Calculated properties

When K2Sn(BO3)2 (space group R-3m) is calculated with HSE06, the computed least direct gap is 4.31 eV, the computed band gap with spin-orbit coupling is 4.31 eV and the computed least direct gap with spin-orbit coupling is 4.31 eV.
When C6HOF5 (space group P2_1/c, #14) is calculated with r2SCAN+rVV10, the computed least direct gap is 3.50 eV.